First-principles data

## reaction MoHCp(CO)* → MoCp(CO)* + H* on Mo(110)
harmonic transition-state theory on optB88-vdW//rev-vdW-DF2 results
remark: the same calculation in rev-vdW-DF2 missed its lab check on barriers
log10 of the forward rate constant in s⁻¹ at 200 °C: 9.3
log10 of the forward rate constant in s⁻¹ at 300 °C: 10.0
log10 of the forward rate constant in s⁻¹ at 400 °C: 10.5

## C on O's site in a stack of monoclinic HfO$_{2}$(010) between W(110) electrodes, 1.4 Å from the electrode's outer plane at interface 1, at a site bonded to 1 Hf + 2 W, 9.4×10¹³ per cm²
DFT (r2SCAN) results
remark: one site in one model; the defect moves or rebonds away from this site
electrons donated by the defect to the electrode (Bader): -0.49
C–W bond length, the shortest bond of the C atom: 2.09 Å
QTAIM atomic charge of C: -1.78 e

## the gas-phase ligand exchange NbBr5 + AlH3 → NbHBr4 + AlH2Br
ωB97X-D3(BJ) results
interatomic distance R(Nb-H) of the newly created bond in the first product: 1.69 Å
Mayer bond order of the new Nb-H bond in the first product: 0.94
charge on Nb in the first product from Hirshfeld population analysis: 0.59 e
d(Al–Br) of the new bond in the second product: 2.25 Å
Mayer bond order of the new Al-Br bond in the second product: 1.18
q(Al) (Hirshfeld, second product): 0.49 e

## Mg_Al–V_N pair at the 180° domain wall lying in the (10$\bar{1}$0) plane of wurtzite AlN, the zigzag inversion boundary IDB*, charge +2, defect at (0.333, 0.667, 0) and (0.333, 0.667, -0.5) of the non-polar parent's cell, one defect per 93 Å² of wall, wall moving held flat
HSE06 on r2SCAN+rVV10 geometries results
remark: not checked against measurements; uncorrected for its images' field, which can attract the wall
activation energy of the single wall step that crosses the defect, taken in the easier direction: 2.055 eV
E$_{a}$ for the wall step through the defect, harder direction: 3.348 eV
largest overall uphill energy for the domain wall to get past the defect, easier of the two directions: 3.756 eV
overall energy barrier for the domain wall to pass the defect, harder direction: 3.806 eV

## Ti + Hg system (two neutral atoms in free space), lowest electronic state found
scalar-relativistic r2SCAN results
HOMO level at 0.3 Å separation: -5.39 eV
HOMO level at 0.35 Å separation: -5.18 eV
HOMO level at 0.4 Å separation: -3.34 eV
HOMO level at 0.45 Å separation: -3.18 eV
HOMO level at 0.5 Å separation: -3.23 eV
HOMO level at 0.6 Å separation: -3.80 eV

## reaction Ir(O)H(g) + e⁻ → IrO(g) + H⁻(g)
PBE0-D3(BJ)//ωB97X-D3(BJ) results
remark: not checked against measurements; a ground state's spin is unsure
thermochemical onset at 0 K: 2.42 eV

## non-crystalline InGaZnO$_{4}$ formed by cooling at 270 kelvin per picosecond, O atom (neighbours Zn at 1.84 Å (which has 3 O), Ga at 1.89 Å (5 O), Zn at 1.92 Å (4 O)), defect-free, quenched sample 2, 1 eV broadening, energy scale calibrated to ZnO's measured peak
r2SCAN with a full core hole results
remark: such values missed their lab check; a learned potential made the glass
O K-edge absorption onset at a cross section of 0.25 Mb: 531.73 eV
O K-edge XAS centroid (528–548 eV): 539.23 eV
O K-edge XAS peak position (1st of 4 peaks): 534.2 eV
E$_{peak}$ (O K-edge XAS, 2nd of 4 peaks): 539.3 eV
oxygen K-edge NEXAFS peak position (3rd peak out of 4): 543.2 eV
O K-edge XAS peak position (4th of 4 peaks): 545.3 eV

## gaseous GeCl3(dmp)⁺, doublet, cation of: trichloro(3-dimethylaminopropyl)germane
ωB97X-D3(BJ) results
minimum Ge–Cl distance between central atom and ligand: 2.100 Å
longest Ge(center)–Cl(ligand) distance: 2.143 Å
Ge–C distance (center to ligand): 1.939 Å
internuclear separation R(Ge–N): 3.673 Å
smallest C–Ge–Cl valence angle: 110 deg
maximum bond angle θ(C-Ge-Cl): 112 deg

## an N vacancy near the interface of Si3N4 on the polar faces of GaN, 3.3 Å into the GaN from interface 2, the N face, (000-1), of GaN against Si3N4, at a site bonded to 4 Ga
hybrid DFT (HSE06) results
remark: one site in one model; a metastable level; this method missed its lab check
vertical trap level above E$_{V}$ of GaN, charge state +3 → +2: 1.65 eV
E$_{rel}$ (q: +3 → +2, after the vertical transition): 0.97 eV
mass-weighted displacement ΔQ between charge states +3 and +2: 3.8 amu^½ Å

## shorted thin-film capacitor of wurtzite-structured Al$_{0.67}$Sc$_{0.33}$N(0001) with Ti-terminated TiN(111) as top and bottom electrodes, 8 cation planes thick, ordered alloy with zigzag chains of the rarer cation, rock-salt TiN strained to fit the film, abrupt single-domain model
PBEsol with a finer k-mesh on r2SCAN+rVV10 geometries results
remark: the same calculation in HSE06 missed its lab check; the electrode is strained by up to 5.6%
Schottky barrier for electrons Φ$_{Bn}$ (P away from the contact): 0.55 eV
n-type Schottky barrier with polarisation pointing towards the interface: 1.51 eV
hole Schottky barrier height with polarization pointing away from the interface: 2.37 eV
hole barrier height for polarization directed toward the interface: 1.40 eV

## tetragonal Sc$_{2}$Ni$_{2}$In (P4/mbm), r2SCAN structure
LAK + Boltzmann transport with a constant mean free path results
remark: not checked against measurements
orbital magnetoresistance with the field perpendicular to the current (three-axis average, field × mean free path = 100 T nm): 2.8 %
orbital magnetoresistance with the field perpendicular to the current (three-axis average, field × mean free path = 1000 T nm): 43 %
orbital Δρ/ρ (B ∥ I, three-axis average, Bℓ = 100 T nm): 0.80 %
orbital Δρ/ρ (B ∥ I, three-axis average, Bℓ = 1000 T nm): 8.8 %

## t-zirconium(IV) oxide, $\mathrm{Co_{i}}$
DFT (r2SCAN) results
cobalt Bader net charge at a total defect charge of +7: 1.70 e
cobalt Bader net charge at a total defect charge of +6: 1.58 e
cobalt Bader net charge at a total defect charge of +5: 1.36 e
cobalt Bader net charge at a total defect charge of +3: 1.35 e
cobalt Bader net charge at a total defect charge of +2: 1.21 e
cobalt Bader net charge at a total defect charge of +1: 0.86 e